Calculations on Ga incorporated on the Zn sublattice (Ga_Zn) in CaZnTeO₅ (C2/c) (1/4 substitution) with GGA-PBEsol yield a ΔE_sub of -0.32 eV. Calculations on Ni incorporated on the Ge sublattice (Ni_Ge) in MnGaGe (P4/nmm) (1/8 substitution) with r²SCAN (remark: doubtful) yield a ΔE_sub of -0.16 eV. With PET-OMat-S (machine-learned potential), we obtain for In incorporated on the Al sublattice (In_Al) in Al₂Se₃ (I4₁md) (1/16 substitution) a ΔE_sub of 0.81 eV. With PET-OMat-S (machine-learned potential), we obtain for Au incorporated on the Hg sublattice (Au_Hg) (next to 4 Te) in CdHg₂STe₂ (Imm2) (1/10 substitution) a ΔE_sub of 0.38 eV. With MACE-MPA-0 (machine-learned potential), we obtain for Mg substituting for Ag (site 2 of 3) in Pt3Ag5 (P4/mmm) (1 in 20) a ΔE_sub of -1.43 eV. Calculations on Cu incorporated on the W sublattice (Cu_W) in ReO3-type WO₃ (1/8 substitution) with r2SCAN+rVV10 yield a ΔE_sub of 12.35 eV. With HSE06+D3(BJ), we obtain for Pd substituting for Mo in 2H-MoS2 (P63/mmc) (1 in 18) (remark: doubtful: it includes the strain energy of another functional's geometry) a ΔE_sub of 5.64 eV. Calculations on Au substituting for Ag in PtAg (Pmmn) (1 in 16) with HSE (remark: doubtful: it includes the strain energy of another functional's geometry) yield a ΔE_sub of 0.09 eV. With PET-OMat-S (machine-learned potential), we obtain for Pd incorporated on the Cu sublattice (Pd_Cu) in stannite-type Cu₂CdSiTe₄ (1/8 substitution) a ΔE_sub of 0.09 eV. With MS1, we obtain for Au substituting for Nb in C15 NbCr2 (Fd-3m) (1 in 8) a ΔE_sub of -0.02 eV. With HSE, we obtain for Nb incorporated on the Zr sublattice (Nb_Zr) in Mg₃Zr₂ (R3̄m) (1/14 substitution) a ΔE_sub of 0.68 eV. Calculations on As substituting for S (site 1 of 3) in WSn3S5Se3 (Cm) (1 in 10) with PET-OMat-S (machine-learned potential) yield a ΔE_sub of 1.40 eV. Calculations on Pd incorporated on the Ni sublattice (Pd_Ni) (site 1 of 5) in CrFeNi₁₄ (P4/mmm) (1/28 substitution) with r2SCAN+rVV10 yield a ΔE_sub of 0.24 eV. Calculations on Ag incorporated on the Au sublattice (Ag_Au) (next to 4 Al and 9 Au) in Au₇Al₅ (C2/m) (1/21 substitution) with r²SCAN yield a ΔE_sub of 0.15 eV. Calculations on Hf incorporated on the Ta sublattice (Hf_Ta) in KTaO₃ (C2/m) (1/6 substitution) with DFT-LDA (remark: doubtful: it includes the strain energy of another functional's geometry) yield a ΔE_sub of 1.02 eV. Calculations on Ga incorporated on the Ge sublattice (Ga_Ge) (site 1 of 6) in Ge₁₁Si (C2) (1/44 substitution) with GGA-PBEsol (remark: doubtful) yield a ΔE_sub of -0.09 eV. With PET-MAD-S 1.6 (machine-learned potential), we obtain for P incorporated on the As sublattice (P_As) (4-fold site) in LaCoNiAs₂ (Cmme) (1/12 substitution) a ΔE_sub of -0.61 eV. With r2SCAN+SOC, we obtain for Hf incorporated on the La sublattice (Hf_La) (8-fold site) in La₄CuO₇ (C2/m) (1/12 substitution) (remark: doubtful: it includes the strain energy of another functional's geometry) a ΔE_sub of 0.13 eV. With r²SCAN, we obtain for Zn substituting for Sn in Ti3Sn (Pm-3m) (1 in 8) a ΔE_sub of 0.81 eV. With GGA-PBEsol, we obtain for In incorporated on the Au sublattice (In_Au) in YAu₂ (I4/mmm) (1/18 substitution) a ΔE_sub of 0.82 eV. With DFT-LDA, we obtain for As incorporated on the Se sublattice (As_Se) (site 2 of 2) in Cu₂CdSnSSe₃ (Cm) (1/12 substitution) (remark: doubtful: it includes the strain energy of another functional's geometry) a ΔE_sub of 1.05 eV. Calculations on Br incorporated on the S sublattice (Br_S) in ordered Mg₀.₅Hg₀.₅S (I4̄2d) (1/16 substitution) with N12 (remark: doubtful: it includes the strain energy of another functional's geometry) yield a ΔE_sub of 0.60 eV. With GGA-PBEsol, we obtain for In incorporated on the Mg sublattice (In_Mg) in MgAg₄Al₂ (R3̄m) (1/4 substitution) a ΔE_sub of 0.86 eV. Calculations on Y incorporated on the La sublattice (Y_La) in rhombohedral LaCuO₃ (1/8 substitution) with PET-OMAD-S (machine-learned potential) yield a ΔE_sub of -2.52 eV.